Computed values

Ag2In2Zr2TeSe5 [Pm] by PBEsol => arithmetic mean of the Voigt and Reuss shear moduli 18.48 GPa, E_Hill 47.07 GPa, maximum zone-centre vibrational frequency of the computational cell 222.8 1/cm, mixing enthalpy with respect to P21/m AgInZrTe3 and P21/m AgInZrSe3 22.05 meV/atom, VRH Poisson's ratio 0.273, polycrystalline P-wave velocity 3.047 km/s
Mg5NbO6 [C2/m, no. 12] by HSE06 (remark: doubtful: a missing or small moment may come from starting with too little spin, or none) => theoretical electronic band gap 0.00 eV
CaAg3Al2 [Cmmm, no. 65] by PBEsol => lowest q = 0 optical phonon frequency ν_opt (minus sign if imaginary) 65.22 1/cm, electron-phonon coupling strength λ 0.306, electron MFP at 300 K 12.94 nm
CuInSn [R-3m] by HSE12 => density of states within about 0.2 eV of the Fermi energy 0.286 states/eV per atom